DFT results

crystal  space group  case  functional  remark  result
intermetallic FePd$_6$Zn$_5$  C2/m, #12  (100) surface, 6.5 Å slab  GGA-PBEsol  -  work function 4.80 eV
C$_4$N$_2$H$_{12}$Cl  P2$_1$/c, #14  -  GGA-PBEsol  -  Voigt–Reuss–Hill shear modulus 5.31 GPa; modulus of elasticity (Hill average) 13.64 GPa; ν$_H$ 0.285; polycrystalline longitudinal sound velocity 3.725 km s⁻¹; speed of sound (shear waves, polycrystal) 2.044 km s⁻¹; Debye temperature derived from elastic moduli 332.4 K
enargite-type Cu$_3$SbS$_4$  -  Mg incorporated on the Cu sublattice (site 1 of 2), 1 of 12 replaced  HISS  -  density of states N(E) averaged over approximately E$_F$ ± 0.4 eV 0.105 states/eV per atom
CdSnO3  Pnma  (100) surface, 8.4 Å film  r²SCAN  -  EA 5.24 eV
PdPtGe  P4/nmm  (100) surface, 7.7 Å film  GGA-PBEsol  -  density of states N(E) averaged over approximately E$_F$ ± 0.2 eV 0.424 states/eV per atom
intermetallic TiIr$_2$Ga  I4/mmm, #139  (100) surface, 6.1 Å slab  optPBE-vdW  -  work function 4.69 eV
intermetallic Zr$_2$Pd$_9$Cu  P4/mmm, #123  neutral missing Zr atom, 24-atom cell, chemical potentials of the pure elements  HSE  doubtful: it includes the strain energy of another functional's geometry  defect formation enthalpy ΔH$_f$ 5.73 eV
ZrTiGe$_2$O$_8$  I-4, #82  -  GGA-PBEsol  -  cell volume per atom 9.9 Å^3/atom